Computed values

reaction Mo(N(CH3)2)4* + O* → Mo(CH3NCH2)(N(CH3)2)3* + OH* on Mo(110) precovered with 9.1 O per nm², 1.75 nm² cell by harmonic transition-state theory on rev-vdW-DF2 (remark: this method missed its lab check on clean surfaces' barriers; may be too fast, as any rise to the separated fragments isn't counted) -> log10 of the forward rate constant in s⁻¹ at 200 °C, per site at unit coverages 1.6, log10 of the forward rate constant in s⁻¹ at 300 °C, per site at unit coverages 3.5, log10 of the forward rate constant in s⁻¹ at 400 °C, per site at unit coverages 4.9
reaction Ru(PhEt)(chd)* + O* → Ru(cyclo[C(CHCH3)CHCHCHCHCH])(chd)* + OH* on Ru(0001), PhEt: ethylbenzene, chd: 1,3-cyclohexadiene by harmonic transition-state theory on optB88-vdW//rev-vdW-DF2 (remark: the same calculation in rev-vdW-DF2 missed its lab check on barriers) -> log10 of the forward rate constant in s⁻¹ at 200 °C, per site at unit coverages -0.9, log10 of the forward rate constant in s⁻¹ at 300 °C, per site at unit coverages 1.6, log10 of the forward rate constant in s⁻¹ at 400 °C, per site at unit coverages 3.3, log10 of the reverse rate constant in s⁻¹ at 300 °C, per site at unit coverages -14.6